Simulation summary

An O atom (bonded to 2 Ga and 1 Zn; 2.88 Å from the defect) at interstitial H (charge -1; as H on metal; nearest metals Zn at 1.6 Å, In at 2.0 Å, In at 3.3 Å, Ga at 3.4 Å and In at 3.6 Å) in amorphous In-Ga-Zn oxide (In:Ga:Zn = 2:2:1) was studied in r2SCAN (remark: not checked against measurements; a learned potential made the glass; usually not the lowest form at this charge; includes a lasting rearrangement of the glass; without the cell's charged background, about 0.2 eV higher per unit of positive charge; with the core hole its sign may differ), where its initial-state O 1s binding-energy shift (relative to its element's mean in the defect-free film) equals -0.10 eV and its initial-state O 1s binding-energy shift (relative to the same atom without the defect) equals -0.27 eV. The $\mathrm{In_{Ga}}$–$\mathrm{V_{N}}$ center in wurtzite gallium mononitride (P6$_3$mc) (net spin 0 μB at charge +1 and 1 μB at charge 0) was studied in HSE06 (remark: from an extrapolated curve; such values missed their lab check), where its relaxation energy (charge 0, from the geometry of charge +1) equals 0.65 eV and its Huang Rhys factor (charge 0, from the geometry of charge +1) equals 21. the aqueous cleavage of the Si-O bond of Si(OSi(OH)3)2(OH)-OSi(OH)3 (a cluster model of SiO2) by HF2⁻ (3 further explicit waters, etchant at 1 mol/L, associative path) was studied in ωB97M-V/C-PCM//B3LYP-D4 (remark: this method missed its lab check; the change with temperature is unreliable), where its log10 of the Eyring rate per bond in s⁻¹ (80 °C, 1 mol/L of etchant) equals 4.1. Within ωB97X-D3(BJ), the transition state of the gas-phase reaction Al(CH3CH(CH3)O)(CH3)2 + Si(NH2)4 → Al(CH3CH(CH3)O)(CH3)(NH2) + Si(CH3)(NH2)3 (singlet path; second reactant: a molecular model of an amino group; surface modeled: silicon nitride) (remark: another of the model's groups binds in the highest saddle, which may lie too low) is found to have a Al-C distance (breaking bond) of 2.25 Å, a Al-C Mayer bond order (breaking bond) of 0.61, a Si-N distance (breaking bond) of 1.80 Å, a Si-N Mayer bond order (breaking bond) of 0.93, a Al-N distance (forming bond) of 2.01 Å and a Al-N Mayer bond order (forming bond) of 0.56. S on Si's site next to interstitial C in diamond cubic Si (Fd-3m) (charge +1, spin 1/2, about Cs symmetry, nucleus: C with 1 S at 1.74 Å and 2 Si at 1.89 Å, part of the defect and with the most spin) was studied in r²SCAN on HSE06 geometries, where its net spin on the atom (in its Voronoi cell) equals 0.423 electrons. Within ωB97X-D3(BJ), the transition state of the gas-phase ligand exchange Ir(C2H4)2Cp + AlCl3 → Ir(C2H4)2Cl + AlCpCl2 (singlet path, step 1 of 2) is found to have a Al-C distance (bond that the reaction forms) of 2.02 Å and a Al-C Mayer bond order (bond that the reaction forms) of 0.76. anatase-phase TiO$_2$ ((101) film at +3% biaxial strain, space group C2/m) was studied in HSE06 on r²SCAN+rVV10 geometries (remark: not checked against measurements), where its calculated band gap equals 3.7 eV. Within ωB97M-V//r²SCAN+rVV10, the reaction SiH3(g) + H* → SiH4(g) (abstraction by a radical) at a surface Si atom at a step's edge on hydrogen-covered (000$\bar{1}$) face of 4H-SiC with bilayer-high surface steps (2.62 nm² cell) (remark: not checked against measurements) is found to have an adsorption energy before reaction (negative if bound) of -0.24 eV, a reaction energy (from the separated reactants to the separated products) of -0.03 eV, a reaction energy (from the separated reactants to the adsorbed products, before desorption) of -0.26 eV and a desorption energy of the gaseous product of 0.23 eV. A Si atom (in SiH3; bonded to 3 H, and to Si and Ti of the surface) of reacted Si2H6 (split into 2 × SiH3 (on Si and Ti)) on bare C54-TiSi2(001) (coverage 0.64 per nm²) was studied in r²SCAN on r²SCAN+rVV10 geometries (remark: the thin slab distorts; the surface is metastable, as it has a lower form; other products may be lower), where its Bader charge of Si (ground state) equals 1.62 e, its Bader charge of Si (with the core hole, counting its charge) equals 0.67 e and its adsorbate's gain of Bader electrons with the core hole (which overstates the charge transfer) equals 1.00. the gas-phase dissociation GeCl3(acac)⁻ → GeCl3 + acac⁻ (acac: acetylacetonato) was studied in ωB97M-V//ωB97X-D3(BJ) (remark: not checked against measurements), where its dissociation energy at 0 K equals 1.68 eV. Within HSE06 + Boltzmann transport with a constant relaxation time, Hf$_2$Pd (I4/mmm) (r2SCAN structure) (remark: the same calculation in r2SCAN missed its lab check on Hall coefficients for a constant mean free path) is found to have an ordinary weak-field Hall coefficient at 295 K (negative if electron-like) (field along a) of 2.26 ×10⁻¹⁰ m³/C, an ordinary weak-field Hall coefficient at 295 K (negative if electron-like) (field along c) of -1.58 ×10⁻¹⁰ m³/C and an ordinary weak-field Hall coefficient at 295 K (negative if electron-like) (averaged over directions) of 0.981 ×10⁻¹⁰ m³/C. Within r²SCAN on r²SCAN+rVV10 geometries, a Cl atom (bonded to Hf, and to Ru of the surface; one of 2 alike) of intact adsorbed HfCp2Cl2 on Ru(0001)-(2×2) with 0.25 ML of O in hcp sites (coverage 0.99 per nm²) is found to have a Bader charge of Cl (ground state) of -0.60 e, a Bader charge of Cl (with the core hole, counting its charge) of -0.04 e and an adsorbate's gain of Bader electrons with the core hole (which overstates the charge transfer) of 0.48. Within ωB97M-V/SMD//B3LYP-D4, acid hydrolysis of the Si–N bond in the silicon nitride cluster model Si(OH)$_3$-NH$_2$ by H$_3$O⁺ in aqueous solution (4 further explicit waters, etchant at 1 mol/L, associative path) (remark: this method missed its lab check) is found to have a Gibbs energy of the reactant complex relative to the separated reactants (25 °C) of -15.3 kJ/mol, a Gibbs energy of the first transition state relative to the separated reactants (Si-O forms, 25 °C) of -5.0 kJ/mol, a Gibbs energy of the first intermediate relative to the separated reactants (adduct, 25 °C) of -22.6 kJ/mol, a Gibbs energy of the second intermediate relative to the separated reactants (adduct, 25 °C) of -5.9 kJ/mol, a Gibbs energy of the third transition state relative to the separated reactants (Si-N breaks, 25 °C) of 5.5 kJ/mol and a Gibbs energy of the product complex relative to the separated reactants (25 °C) of -78.7 kJ/mol. the 180° domain wall on (11-20) in R3c LiTaO3 (the Y wall, at -2% biaxial strain across the polar axis) was studied in HSE06 on r²SCAN+rVV10 geometries (remark: not checked against measurements), where its calculated band gap (of a single domain, on the supercell's k-mesh) equals 5.5 eV, its calculated band gap (with the walls, on the supercell's k-mesh) equals 5.1 eV, its valence band edge relative to a single domain's equals 0.06 eV and its conduction band edge relative to a single domain's equals -0.31 eV. gaseous Mo(Me-amd)⁺ (cation of: (N,N'-dimethylacetamidinato)molybdenum) was studied in ωB97M-V//ωB97X-D3(BJ), where its ground-state spin multiplicity equals 5. outward diffusion of B at the Ru/Si-terminated CsCl-type RuSi(110) surface (1.4 B atoms/nm², from its most stable site up to 2.15 Å deep to that on the surface) was studied in BEEF-vdW on rescaled rev-vdW-DF2 geometries (remark: not checked against measurements; a host atom moved far off its site), where its overall barrier (without zero-point energy) equals 0.03 eV.